Q: What does PBE give for monoclinic La1 P1 S1 in No. 11?
A: The calculated least direct gap is 0.58 eV.

Q: What does HSE06 give for Zn2SiS4 in Fd-3m?
A: The formation energy is -0.61 eV/atom.